DFT results

crystal  space group  case  theory  remark  mean electron mass [electron masses]
LaAlO3  Imma  -  DFT-PBE  -  0.65
Hf2ZrTiO8  P1  -  DFT-PBEsol  doubtful  2.75
CsScSeTe  Pmm2  -  DFT-PBE  doubtful  1.95
CuTaS3  Pnma  (001)-plane biaxial strain: +1%  DFT-PBEsol  -  0.92